DFT results

Cs2InCl5 (I4mm) / r2SCAN+D4 / average electron effective mass 0.66 m_0
BeSnPAs (Cc) / r2SCAN meta-GGA / average electron effective mass 0.32 m_0
Ge4S2SeTe (Cm) / optB86b-vdW / average electron effective mass 0.14 m_0
BaMoO4 (I4_1/amd) / mBJ / average electron effective mass 1.93 m_0
InWN3 (P2_1/m) / MS0 / average electron effective mass 0.88 m_0
Ga2SiS (I-42d) / DFT (PBEsol) (remark: doubtful) / average electron effective mass 0.10 m_0
ordered In0.2Ga0.2Al0.6N (Imm2) / r2SCAN meta-GGA / average electron effective mass 0.27 m_0
SnGe8Si3 (Pmm2) / r2SCAN+SOC (remark: doubtful: the gap is so narrow that the bands may be inverted) / average electron effective mass 0.28 m_0
Te3SeO8 (Pm) / r2SCAN+D3(BJ) / average electron effective mass 0.93 m_0
Ba4As2HBr (R-3m) / DFT (PBEsol) / average electron effective mass 0.56 m_0
KSbS2 (P-3m1) / DFT-LDA / average electron effective mass 0.21 m_0
Sc2GeMoO8 (I-4) / r2SCAN meta-GGA / average electron effective mass 2.38 m_0